Calculated properties

ordered WSe₀.₂₅S₁.₇₅ (space group No. 160), ultrathin sheet, 2 layers | LDA (remark: doubtful) | IP: 5.57 eV
ordered Zr₀.₅Ti₀.₅O₂(001) surface (space group No. 12), 6.5 Å film | PBEsol | IP: 8.44 eV